Simulation summary

orthorhombic ThGe₂ (Cmmm, orthorhombic) was studied in DFT-r2SCAN, where its modulus of elasticity in shear equals 55 GPa and its Young's modulus (Y) equals 137 GPa.
Within r2SCAN+U+rVV10, rhombohedral TmBiTe₃ (R3m, rhombohedral) is found to have a modulus of elasticity in shear of 20 GPa and a Young's modulus (Y) of 49 GPa.